Al2MgLa2 (Cmmm)
functional: r²SCAN
resistivity times mean free path along worst axis: 21.7 ×10⁻¹⁶ Ω m²
spin polarisation of current: -8 %

Al2Pd4HfY (P-6m2)
functional: r²SCAN
resistivity times mean free path along worst axis: 20.2 ×10⁻¹⁶ Ω m²

CuPt2Ti (I4/mmm)
functional: r²SCAN
resistivity times mean free path along worst axis: 18.2 ×10⁻¹⁶ Ω m²

Rh4Zr3Ge2Si2 (Immm)
functional: r²SCAN
resistivity times mean free path along worst axis: 29.1 ×10⁻¹⁶ Ω m²

Al8Ga2Hf (Immm)
functional: r²SCAN
resistivity times mean free path along worst axis: 13.0 ×10⁻¹⁶ Ω m²

ordered CaIn4.5Ga0.5 (P4/mmm)
functional: r²SCAN
resistivity times mean free path along worst axis: 17.3 ×10⁻¹⁶ Ω m²

Y2ZnGa5 (I4mm)
functional: r²SCAN
resistivity times mean free path along worst axis: 18.0 ×10⁻¹⁶ Ω m²

Al6Re (Cmcm)
functional: r²SCAN
resistivity times mean free path along worst axis: 49.1 ×10⁻¹⁶ Ω m²

GaZn2Ni3 (P4/mmm)
functional: r²SCAN
resistivity times mean free path along worst axis: 10.7 ×10⁻¹⁶ Ω m²

AlRh5Ti4 (P4/mmm)
functional: r²SCAN
resistivity times mean free path along worst axis: 10.2 ×10⁻¹⁶ Ω m²

Sn3Au7Gd3 (P6_3/m)
functional: r²SCAN
resistivity times mean free path along worst axis: 26.5 ×10⁻¹⁶ Ω m²

GaIr5Nb4 (Pmmm)
functional: r²SCAN
resistivity times mean free path along worst axis: 19.8 ×10⁻¹⁶ Ω m²

Sn3Ni2Ca3 (C2/m)
functional: r²SCAN
resistivity times mean free path along worst axis: 28.2 ×10⁻¹⁶ Ω m²

Nb2V4Ge3C3 (C2/c)
functional: r²SCAN
resistivity times mean free path along worst axis: 22.0 ×10⁻¹⁶ Ω m²

Zn11AgY (C2/m)
functional: r²SCAN
resistivity times mean free path along worst axis: 17.0 ×10⁻¹⁶ Ω m²

Re2P (Pnma)
functional: r²SCAN
resistivity times mean free path along worst axis: 16.5 ×10⁻¹⁶ Ω m²

AlTiSc (P6_3/mmc)
functional: r²SCAN
resistivity times mean free path along worst axis: 35.9 ×10⁻¹⁶ Ω m²
spin polarisation of current: -21 %

Zn2Cu4Hf3 (C2/m)
functional: r²SCAN
resistivity times mean free path along worst axis: 14.5 ×10⁻¹⁶ Ω m²

AlMgC (R-3m)
functional: r2SCAN+rVV10
resistivity times mean free path along worst axis: 79.7 ×10⁻¹⁶ Ω m²

NbSrO3 (P4/mbm)
functional: r²SCAN
resistivity times mean free path along worst axis: 15.5 ×10⁻¹⁶ Ω m²

HfSbS (C2/m)
functional: r²SCAN
resistivity times mean free path along worst axis: 106 ×10⁻¹⁶ Ω m²

AuAg3Sr2Sb4 (P-4m2)
functional: r2SCAN+rVV10
resistivity times mean free path along worst axis: 123 ×10⁻¹⁶ Ω m²

AgPd3Ca2 (P6_3/mmc)
functional: r²SCAN
resistivity times mean free path along worst axis: 21.4 ×10⁻¹⁶ Ω m²

Pd2RhCr (P4/mmm)
functional: r²SCAN
resistivity times mean free path along worst axis: 7.15 ×10⁻¹⁶ Ω m²

Ir2InB2 (I4/mmm)
functional: r²SCAN
resistivity times mean free path along worst axis: 26.5 ×10⁻¹⁶ Ω m²

SnPtMg2Sr (I4mm)
functional: r²SCAN
resistivity times mean free path along worst axis: 20.4 ×10⁻¹⁶ Ω m²

Pt2CuB (Cmcm)
functional: r²SCAN
resistivity times mean free path along worst axis: 19.9 ×10⁻¹⁶ Ω m²

Al9Ir3La2 (C2/c)
functional: r²SCAN
resistivity times mean free path along worst axis: 48.5 ×10⁻¹⁶ Ω m²

Ga4Pt5La2 (Fmmm)
functional: r²SCAN
resistivity times mean free path along worst axis: 33.1 ×10⁻¹⁶ Ω m²

Mg2Cu5Ga4 (Fmmm)
functional: r²SCAN
resistivity times mean free path along worst axis: 21.2 ×10⁻¹⁶ Ω m²

WTa6 (R-3)
functional: r²SCAN
resistivity times mean free path along worst axis: 6.58 ×10⁻¹⁶ Ω m²

Co3PdSe8 (C2/m)
functional: r2SCAN+rVV10
resistivity times mean free path along worst axis: 25.4 ×10⁻¹⁶ Ω m²